Simulation summary

r²SCAN run on Mg2GaPN4 [Pmn21] finished: maximum squared thickness-shear coupling factor = 7.7 %, maximum effective transverse piezoelectric stress constant of a clamped thin film = 1.15 C m⁻², energy harvesting figure of merit in the optimum orientation = 15.4 GPa
PBEsol+U run on alpha-Cu2V2O7 finished: maximum squared thickness-shear coupling factor = 0.8 %, maximum effective transverse piezoelectric stress constant of a clamped thin film = 0.44 C m⁻², energy harvesting figure of merit in the optimum orientation = 1.7 GPa